DFT results

compound & case & method & remark & integrated IR absorption intensity per cell, summed over both in-plane polarisations [km/mol] \\
\hline
Si(110) covered with hydrogen except at the reacting site & band of the symmetric Si-H stretch of SiH3 bonded to Si (one mode per cell) at the reacting site before the step Si2H5* → SiH* + SiH4(g) (at two bonded surface atoms (Si-Si2H5 and Si-H)), cell area 1.3 nm² & PBEsol & not checked against measurements; rough, from few k-points & 21 \\